Computed values

Formula  Space group  Functional  Calculated VBM–CBM gap [eV]
PtTeICl  #11  HSE06  0.62